Calculated properties

## hexagonal Rb5Mo6As3S3 (P-6m2), NSP calculation
r²SCAN+rVV10 results
cell volume per atom: 24.9 Å³ per atom

## Cu3Mo4O12 (Im-3)
DFT-PBEsol results
mass per unit volume: 6.27 g cm⁻³
D(E_F): 0.29 per eV per atom

## cubic double perovskite Ba2BiTaO6
DFT-r2SCAN results
mass per unit volume: 7.93 g cm⁻³
ΔE vs. competing phases: 25 meV atom⁻¹
energy of cohesion: 5.89 eV per atom

## monoclinic K3LuCl6 (P2_1/c)
DFT-PBE results
mass per unit volume: 2.73 g cm⁻³
ΔE vs. competing phases: 15 meV atom⁻¹
energy of cohesion: 3.68 eV per atom

## tetragonal CsFeO2 (I-4)
r²SCAN+U results
cell volume per atom: 19.0 Å³ per atom

## trigonal Al2VO4(PO4) (P3_121)
r²SCAN+U results
ΔH_f: -2.85 eV per atom

## Li2MgPd3In2 (R3m)
r²SCAN+rVV10 results
cell volume per atom: 16.2 Å³ per atom

## triclinic (C3NSCl3)2(Cl2) (P-1)
PBE+D3 results
ΔH_f: 0.00 eV per atom

## tetragonal KNaCdTe2 (I-4m2)
DFT-HSE06 results
computed min. direct gap: 1.78 eV

## trigonal K4Cu2Sb3Te8 (P-3m1)
DFT-r2SCAN results
mass per unit volume: 4.94 g cm⁻³
ΔE vs. competing phases: 22 meV atom⁻¹
energy of cohesion: 2.74 eV per atom
D(E_F): 0.23 per eV per atom

## monoclinic Mn3Fe8AlS16 (P2/m)
DFT-r2SCAN results
mass per unit volume: 3.84 g cm⁻³
ΔE vs. competing phases: 3 meV atom⁻¹
energy of cohesion: 4.23 eV per atom
D(E_F): 0.28 per eV per atom

## defect chalcopyrite CdAl2S4 (I-4)
DFT-HSE06 results
computed min. direct gap: 3.95 eV
mass per unit volume: 3.03 g cm⁻³
experiment: band gap 4.2 eV (tetragonal, approximate), density 3.06 g/cm³ (thiogallate)